Ga2Te2Se [Cc] was studied in DFT (PBEsol), where its cell volume per atom equals 29 Å^3/atom.
Within r2SCAN meta-GGA, Ge_N in CaMg2N2 (calcium magnesium nitride) [P-3m1, #164] (sublattice concentration 1/18) is found to have a total spin moment ms of the cell of 0.999 μB and a maximum site-projected spin moment of 0.268 μB.
The (11-20) surface of Na2Nb2Se3S [P3m1] (7.0 Å film) was studied in WC (remark: doubtful: it includes the strain energy of another functional's geometry), where its specific surface energy equals 1.2 J m-2.
Within DFT (PBEsol), neutral C_Se in Y8CTe4Se3 [R-3m, #166] (32 atoms/cell) is found to have a density of states within about 0.4 eV of the Fermi energy of 0.350 states/eV per atom.
Within N12-SX, the (001) surface of IrSbTe [P213, #198] (t_film = 9.6 Å) is found to have a valence band maximum below the vacuum level of 4.9 eV.
Within DFT (PBEsol), Zr6Fe3Al8Ni intermetallic [C2, #5] (near configuration) (remark: not the ground state; doubtful: the cells may be in different spin or electronic states, so their differences needn't come from the stated change) is found to have a total spin moment ms of the cell of 0.001 μB and a maximum site-projected spin moment of 0.574 μB.
W_Nb in Ta5Nb2MoC8 (tantalum niobium molybdenum carbide) [C2/m, #12] (sublattice concentration 1/4) was studied in DFT (PBEsol), where its density of states within about 0.4 eV of the Fermi energy equals 0.335 states/eV per atom.
Within r2SCAN+rVV10, S_Te (site 1 of 3) in Sn4Te5 (tin telluride) [P-3m1, #164] (20% S doping) is found to have a density of states within about 0.4 eV of the Fermi energy of 0.418 states/eV per atom.
Within HSE06 hybrid DFT, Y2BiSbO8 [Cmmm, #65] is found to have an a of 6.890 Å, a lattice constant b of 7.214 Å, a c of 6.617 Å, a volumetric mass density of 6.428 g cm⁻³, a mean nearest-neighbour (NN) spacing of 2.040 Å and a minimum distance between any two atoms of 1.941 Å.
Within HSE06 hybrid DFT, Sc3Zn4Si2 [P-62m] is found to have a density of states within about 0.2 eV of the Fermi energy of 0.278 states/eV per atom.
Within DFT (PBEsol), Na6H2ClF3 [Cm, #8] (remark: doubtful) is found to have a hole effective mass mh* harmonically averaged over directions of 1.985 m_0.
Within DFT (PBEsol), the (100) surface of CoPt2Ni [I4/mmm] (3.8 Å film) is found to have a density of states within about 0.2 eV of the Fermi energy of 1.556 states/eV per atom, a DOS spin polarization near EF of -67.10 % and a maximum site-projected spin moment of 2.076 μB.
Within HSE06 hybrid DFT, Ag_Ru in MoRu4Al3 intermetallic [I4/mmm, #139] (sublattice concentration 1/16) is found to have a density of states within about 0.4 eV of the Fermi energy of 0.153 states/eV per atom.
Within DFT-LDA, the (110) surface of Hf5Ru4Ni intermetallic [P4/mmm, #123] (t_film = 9.0 Å) is found to have a workfunction of 4.5 eV.
MgN6 (magnesium diazide) [Fddd, #70] was studied in DFT (PBEsol) (remark: doubtful: it relaxed to a cell whose proportions differ from the given one's by over 8%), where its me* equals 3.01 m_0.
Mg8Sn2Se5STe4 [Pm, #6] was studied in HSE03, where its median of the energy distribution of optical transitions equals 4.291 eV.
The (100) surface of Ca2B2SiO7 [P-421m] (10.6 Å film) was studied in r2SCAN meta-GGA, where its valence band maximum below the vacuum level equals 6.3 eV.
The (110) surface of MgIrZn intermetallic [I4mm, #107] (t_film = 4.4 Å) was studied in r2SCAN meta-GGA, where its mean nearest-neighbour (NN) spacing equals 2.584 Å, its film thickness measured between the outermost atomic centers equals 3.321 Å and its minimum distance between any two atoms equals 2.539 Å.
Within r2SCAN+rVV10, the (110) surface of FeNi5 intermetallic [P4/mmm, #123] (t_film = 5.2 Å) is found to have a net magnetic moment μ of 1.2 μB/atom.
Within DFT (PBEsol), ScTi3AsP [Amm2, #38] is found to have a cell volume per atom of 16 Å^3/atom.
MgHg4Se3STe [C2221, #20] was studied in r2SCAN meta-GGA, where its average bond length from Se to its 4 closest atoms equals 2.672 Å.
Within r2SCAN meta-GGA, La2ZnGa2 intermetallic [C2/m, #12] is found to have an a of 10.89 Å, a lattice constant b of 4.643 Å, a c of 11.14 Å, a volumetric mass density of 6.506 g cm⁻³, a mean nearest-neighbour (NN) spacing of 2.856 Å and a conventional-cell β of 119.0 degrees.
Al_Ta in TaSi2 (tantalum disilicide) [P3112, #151] (sublattice concentration 1/9) was studied in TASK (remark: doubtful: the average over energy may be far from the value at the Fermi level itself, and can even change the other way), where its density of states within about 0.4 eV of the Fermi energy equals 0.243 states/eV per atom.
In2GaTe3 (indium gallium telluride) [I4/mmm, #139] was studied in MACE-MPA-0 (machine-learned potential), where its incompressibility equals 40 GPa.